{"compound": "HfMg2B6", "space_group": "R-3m", "method": "r2SCAN", "remark": "doubtful: it includes the strain energy of another functional's geometry", "ΔEf [eV per atom]": -0.42}
{"compound": "WGeSi", "space_group": "I4mm", "method": "AM05", "ΔEf [eV per atom]": -0.22}
{"compound": "rhombohedral ordered Ga₀.₅In₀.₅N", "space_group": "R3̄m", "method": "PBEsol", "ΔEf [eV per atom]": 0.03}
{"compound": "K2SrC2O6", "space_group": "R-3m", "method": "PBEsol", "ΔEf [eV per atom]": -2.08}